Calculated properties

Compound  Space group  Theory  Remark  Mixing energy relative to CaPd2P4 and CaPd2As4 in the I4/mmm structure [meV atom⁻¹]
CaPd2AsP3  #44  r²SCAN  doubtful: the cell and its end members may not have kept one structure  16.87